[HSE06] K2HgSiO4 [I-4] (remark: or more): least vertical distance from the electrons' band to the next, near its edge, in HSE06 = 3 eV
[HSE06] PbZnF6 [R-3] (remark: or more): least vertical distance from the electrons' band to the next, near its edge, in HSE06 = 3 eV, least vertical distance from the electrons' band to the next, near its edge, in HSE06, up to 5 eV = 5.00 eV
[HSE06] thenardite-type Cd2SiO4 (remark: or more): least vertical distance from the electrons' band to the next, near its edge, in HSE06 = 3 eV
[HSE06] HgSiF6 [R-3] (remark: or more): least vertical distance from the electrons' band to the next, near its edge, in HSE06 = 3 eV, least vertical distance from the electrons' band to the next, near its edge, in HSE06, up to 5 eV = 5.00 eV